Calculations on an atomically thin sheet of ZrSSe in P3m1, trigonal (layer count 1) with PBE+D3(BJ) yield a conduction-band effective mass of 0.41 m0.
With PBE, we obtain for ordered Sc0.25Al0.5In0.25N in Cmmm, orthorhombic (remark: doubtful) a conduction-band effective mass of 0.32 m0.
With PBE+D3(BJ), we obtain for Ga4N3Cl3 in Cm, monoclinic a conduction-band effective mass of 0.29 m0.
Calculations on Li2Pd4BiAsO8 in P4mm, tetragonal with PBE yield a conduction-band effective mass of 0.51 m0.
With PBE, we obtain for BaSrTiPbO6 in Cm, monoclinic a conduction-band effective mass of 0.37 m0.
Calculations on β-GaS with r2SCAN+rVV10 yield a conduction-band effective mass of 0.58 m0.
With PBEsol+D3, we obtain for MgCd3O4 in Amm2 a conduction-band effective mass of 0.11 m0.
With LDA, we obtain for an atomically thin sheet of InS in C2/m, monoclinic (layer count 1) a conduction-band effective mass of 0.36 m0.
Calculations on ordered ZnS0.8Se0.2 in R3m, rhombohedral with PBE yield a conduction-band effective mass of 0.15 m0.
With PBE+D3(BJ), we obtain for ordered W0.5Mo0.5Te0.5S0.5Se in Pm, monoclinic (remark: doubtful) a conduction-band effective mass of 0.63 m0.
Calculations on demicheleite-(I) (BiSI) with LDA yield a conduction-band effective mass of 0.27 m0.
Calculations on ordered Mg0.5Zn0.5Al2O4 in F-43m, cubic with rSCAN yield a conduction-band effective mass of 0.38 m0.
With r²SCAN, we obtain for a sheet of 3R-MoSe2 in R3m (1 layer) a conduction-band effective mass of 0.56 m0.
Calculations on ordered Li3SbSe1.5S1.5 in P1, triclinic with PBEsol yield a conduction-band effective mass of 0.62 m0.
With PBEsol, we obtain for ordered Ba1.5Sr0.5ZrO4 in Amm2, orthorhombic (remark: doubtful) a conduction-band effective mass of 0.52 m0.
Calculations on CdSnSi2O7 in C2, monoclinic with PBE+D3(BJ) yield a conduction-band effective mass of 0.36 m0.
With LAK, we obtain for In3Ga3AsSb5 in Cm a conduction-band effective mass of 0.02 m0.
With PBEsol, we obtain for AgP2BiSe6 in P2_1, monoclinic (remark: doubtful) a conduction-band effective mass of 0.96 m0.
With r2SCAN+D3(BJ), we obtain for an atomically thin sheet of ordered Sn0.5Ge0.5S2 in I4_1/a, tetragonal (layer count 1) a conduction-band effective mass of 0.32 m0.
With PBE, we obtain for ordered Zn0.5Cd0.25Hg0.25S in P-42m, tetragonal a conduction-band effective mass of 0.11 m0.
Calculations on bct C in I4/mmm, tetragonal with LDA yield a conduction-band effective mass of 0.39 m0. In the lab, C (diamond, Fd-3m) shows an electron mass of 0.386 m_e (single crystal, conductivity, time-resolved cyclotron resonance).
Calculations on Al3InP4 in P-43m with WC yield a conduction-band effective mass of 0.47 m0.
Calculations on ordered Na0.5Li0.5Si2N3 in Cm, monoclinic with PBEsol yield a conduction-band effective mass of 0.47 m0.
With r²SCAN, we obtain for ZrNCl in R-3m a conduction-band effective mass of 0.81 m0.
With PBEsol, we obtain for ordered SrHf0.75Zr0.25O3 in P4/m, tetragonal a conduction-band effective mass of 0.65 m0.
With optB88-vdW, we obtain for an atomically thin sheet of ordered W0.5Mo0.5SSe in Cm, monoclinic (thickness of 2 layers) a conduction-band effective mass of 0.48 m0.
Calculations on an atomically thin sheet of β-PbO in Pbcm, orthorhombic (layer count 1) with PBE+D3(BJ) yield a conduction-band effective mass of 0.40 m0.
With r²SCAN, we obtain for an atomically thin sheet of Pb2SeSO6 (remark: doubtful) a conduction-band effective mass of 1.55 m0.
Calculations on ordered Si0.5Ge1.5CO2 in C2, monoclinic with PBE+D3(BJ) yield a conduction-band effective mass of 0.39 m0.
Calculations on ordered Mg0.875Cd0.125S0.5Te0.25Se0.25 in Pm, monoclinic with PBEsol yield a conduction-band effective mass of 0.21 m0.
With LDA, we obtain for ordered Cd0.5Hg0.5Cl2 in C2/m, monoclinic a conduction-band effective mass of 0.37 m0.
With LDA, we obtain for an atomically thin sheet of PtS2 in P-3m1, trigonal (thickness of 2 layers) a conduction-band effective mass of 0.36 m0.